tetragonal GdPtPO (No. 129) by SevenNet-0 (machine-learned potential) (remark: doubtful: it relaxed to a cell whose proportions differ from the given one's by over 8%) -> V/N 17.4 A^3/atom